formula	space group	system	experiment	functional	remark	result
LiNbO3-type ZnSnO<sub>3</sub>	-	-	-	HSE	-	effective mass of electrons 0.23 m₀
HgCl2	P-3m1	-	HgCl2 (Pnma): formation enthalpy = -53.6 kcal/mol, or -0.775 eV/atom (298 K)	rev-vdW-DF2	-	formation enthalpy -0.69 eV atom⁻¹
SbAlO<sub>3</sub>	R3m	-	-	DFT-LDA	-	calculated E<sub>g</sub> 3.11 eV
rhombohedral C3H12TlN	R3m	P = 3 GPa	-	r2SCAN+D3(BJ)	doubtful	effective mass of electrons 2.41 m₀
titanium molybdenum aluminum carbide (TiMoAlC)	P-3m1	-	-	optB88-vdW	-	electronic density of states near the Fermi level (within about 0.2 eV) 0.317 states/eV per atom
BiAs<sub>3</sub>Se<sub>6</sub>	P2<sub>1</sub>/m	(001) in-plane biaxial strain of -0.75%	-	PET-MAD-S 1.6 (machine-learned potential)	-	elastic strain energy 0.555 meV/atom; average in-plane stress (tensile positive) -0.445 GPa
Ir-Cu-Al compound Ir<sub>3</sub>CuAl<sub>3</sub>	R3m	(10-10) in-plane biaxial strain of -3.6%	-	r²SCAN	-	mean atomic volume 13.4 A^3/atom
Y-Cu-Pd-Ga compound Y<sub>3</sub>Cu<sub>2</sub>Pd<sub>2</sub>Ga<sub>4</sub>	Cm	(001) in-plane biaxial strain of +3%	-	r²SCAN	-	electronic density of states near the Fermi level (within about 0.4 eV) 0.559 states/eV per atom; elastic strain energy 10.50 meV/atom; average in-plane stress (tensile positive) 3.115 GPa